Calculated properties

Q: What does rev-vdW-DF2 give for the dissociation of adsorbed N₂O into adsorbed N₂ and O on the Ir(111) surface precovered with 1.9 MeCp ligands per nm² (1.61 nm² surface supercell)?
A: The TS N···O distance (bond cleavage) is 1.52 Å, the transition-state imaginary-mode wavenumber with immobile slab atoms, sign dropped is 392 1/cm, the net Bader charge on the adsorbate in the activated complex is -0.87 e and the ZPVE correction to the forward barrier height is -0.03 eV.

Q: What does rev-vdW-DF2 give for the dissociation of adsorbed N₂O into adsorbed N₂ and O on PF₃-precovered Rh(111) (3.0 PF₃ per nm²) (1.01 nm² surface supercell)?
A: The TS N···O distance (bond cleavage) is 1.43 Å, the transition-state imaginary-mode wavenumber with immobile slab atoms, sign dropped is 199 1/cm, the net Bader charge on the adsorbate in the activated complex is -0.69 e and the ZPVE correction to the forward barrier height is -0.08 eV.